## 1T-rhodium ditelluride(10$\bar{1}$0) slab (#164), 16.9 Å film
PBE results
workfunction: 4.57 eV

## vanadium oxymonochloride, substitutional Se impurity at the Cl site in a sheet, 12.5% Se
PBEsol results
remark: doubtful
workfunction: 5.28 eV